Computed values

| compound | space group | system | functional | remark | result |
|---|---|---|---|---|---|
| m-HfO2 | - | point defect Os_Hf, net charge -2 e | r2SCAN | - | Bader partial charge q on one oxygen atom lying 4.3 Å from the defect center -1.36 e |
| SiO2/Si(110) | - | Si dangling bond (backed by two O and one Si) with P in place of the Si (charge 0; 1.5 Å into the amorphous SiO2 from the interface; nearest its centre are P at 0.0 Å, O at 1.6 Å and O at 1.6 Å) in a stack | PBEsol on HSE06 geometries | atoms' shifts narrowly missed their lab check; one small model of the interface | average initial-state O 1s BE shift due to the defect for 2 atoms 1.6 Å from its center 0.49 eV; defect-induced Si 2p BE shift in the initial-state approximation (one atom, 2.3 Å from the defect center) 0.12 eV; average initial-state Si 2p BE shift due to the defect for 2 atoms 3.1 Å from its center 0.18 eV; average initial-state O 1s BE shift due to the defect for 2 atoms 3.5 Å from its center -0.01 eV; defect-induced Si 2p BE shift in the initial-state approximation (one atom, 3.5 Å from the defect center) 0.00 eV; defect-induced Si 2p BE shift in the initial-state approximation (one atom, 3.6 Å from the defect center) 0.00 eV |
| amorphous In-Ga-Zn-O (In:Ga:Zn = 5:1:6) | - | O atom (of a hydroxyl; neighbours Zn at 2.01 Å (which has 4 O), In at 2.21 Å (6 O), In at 2.22 Å (6 O); H at 0.984 Å; 0.98 Å from the defect) at interstitial H (charge +1; as a hydroxyl; nearest metals Zn at 2.4 Å, Ga at 2.5 Å, In at 2.7 Å, In at 2.7 Å and In at 3.0 Å) | r2SCAN | not checked against measurements; a learned potential made the glass; includes a lasting rearrangement of the glass; without the cell's charged background, about 0.2 eV higher per unit of positive charge; with the core hole its sign may differ | initial-state chemical shift of the O 1s binding energy from its mean in the defect-free film 1.11 eV; initial-state contribution to the O 1s binding energy shift, referenced to the same atom with no defect present 0.60 eV |
| TaN(10-10) | P-62m | ε-phase structure, 18.0 Å slab, relaxed in the 1×1 cell, cut between atomic planes 1.50 Å apart, with Ta and N outermost on one side and Ta on the other, on the side cut with Ta outermost, for the N atom 1.01 Å below the outermost atom | r2SCAN | r2SCAN probably overstates the clean faces' magnetism; may depend on the slab's thickness | outward relaxation relative to the bulk-terminated position 0.05 Å; lateral atomic relaxation from the bulk-truncated position 0.02 Å; Bader effective charge Q -1.72 e; minimum N-Ta distance 2.077 Å; magnetic moment on the atom 0.00 Bohr magnetons |
| monoclinic ZrO2 | - | Ge_Zr-La_Zr, charge 0, spin 1/2, about C1 symmetry, nucleus: Zr with 7 O at 2.02 to 2.37 Å, 2.13 Å from the atom with the most spin | r2SCAN on HSE06 geometries | a lower, rearranged state exists; the isotropic part is numerically unsure by about 3 MHz; the isotropic part lacks core polarization; in a test radical the isotropic part was over 25% off the all-electron value | isotropic component of the ⁹¹Zr hyperfine tensor 11.5 MHz |
| non-polar orthorhombic (Pbcn) ZrO2 with S on 3.12% of the anion sites | - | no applied stress or strain, modeled with a Zr32O62S2 cell | r2SCAN+rVV10 | - | cell volume normalised by the number of cation sites 37.06 Å^3 |
| third transition state in the aqueous cleavage of the Si-H bond of SiH(NH2)2-H (a cluster model of hydrogen-rich nitride or polysilazane) by HF | - | 3 further explicit waters, etchant at 1 mol/L, associative path; at this point: Si-H breaks and H transfer | B3LYP-D4/C-PCM | - | silicon–hydrogen separation along the bond to the leaving group 2.533 Å; unsigned wavenumber of the imaginary mode 393 cm^-1 |
| 4H-SiC | P63mc | Mg_Si-Ti_Si, 4H polytype, charge 0, spin 1, on the quasi-cubic site of Si and the quasi-cubic site of Si, about C1 symmetry, nucleus: Si with 4 C at 1.84 to 1.88 Å, 3.78 Å from the atom with the most spin | r2SCAN on HSE06 geometries | the ground state is unsure | Voronoi atomic spin population ρ -0.002 electrons |